Simulation summary

monoclinic ordered InSe$_{0.75}$S$_{0.25}$ (Pm, monoclinic) by HSE06+D3 → calculated lowest direct bandgap 1.364 eV